Simulation summary

TiF2 (P63/mmc); optB86b-vdW; magnetic moment: 0.0 μB/atom
trigonal Ca7Li2Mg12P12S2 (P3m1, no. 156); HSE; magnetic moment: 0.0 μB/atom
rhombohedral P2Rb4Zn (R-3m, no. 166); HSE; magnetic moment: 0.0 μB/atom
Sr5P3H (P63/mcm); r2SCAN+rVV10; magnetic moment: 0.0 μB/atom
Mg2TiS4 (Imma); rev-vdW-DF2; magnetic moment: 0.0 μB/atom
trigonal As6HfMoTa4 (P3m1, no. 156); r²SCAN; magnetic moment: 0.0 μB/atom
orthorhombic As2In3P (Imm2, no. 44); r2SCAN+rVV10; magnetic moment: 0.0 μB/atom
triclinic Hg2O6S2 (P-1, no. 2); rev-vdW-DF2; magnetic moment: 0.0 μB/atom
La2Zr3O9 (P-1); r²SCAN; magnetic moment: 0.0 μB/atom
hexagonal PTi (P63/mmc, no. 194); GGA-PBEsol; magnetic moment: 0.0 μB/atom
trigonal As2In4Se9 (P31m, no. 157); r2SCAN+rVV10; magnetic moment: 0.0 μB/atom
rhombohedral LaNaO6Pt2 (R3, no. 146); r²SCAN; magnetic moment: 0.0 μB/atom
Hf2HgC (R-3m); r²SCAN; magnetic moment: 0.0 μB/atom
CaPr2Ni2 (P-6m2); r²SCAN (remark: 4f moments left out); magnetic moment: 0.0 μB/atom
tetragonal InO (I4/mmm, no. 139); r²SCAN; magnetic moment: 0.0 μB/atom
trigonal Ge3SbTe2 (P-3m1, no. 164); r2SCAN+rVV10; magnetic moment: 0.0 μB/atom
tetragonal Cd2GaMg5 (I4/mcm, no. 140); r²SCAN; magnetic moment: 0.0 μB/atom
monoclinic AuLi2TaTe4 (C2/m, no. 12); r²SCAN; magnetic moment: 0.0 μB/atom
hexagonal CuHf5Sb3 (P63/mcm, no. 193); r²SCAN; magnetic moment: 0.0 μB/atom
tetragonal F6Mg2Mn (P42/mnm, no. 136); r2SCAN+U (remark: the magnetic order is undecided); magnetic moment: 0.6 μB/atom
monoclinic Ba2Pb (C2/m, no. 12); HSE; magnetic moment: 0.0 μB/atom
orthorhombic OsRuW (Ama2, no. 40); r²SCAN; magnetic moment: 0.0 μB/atom
HgZn10Pb (I41/amd); r²SCAN; magnetic moment: 0.0 μB/atom
FeGa2(PO4)3 (Cmcm); r2SCAN+U; magnetic moment: 0.0 μB/atom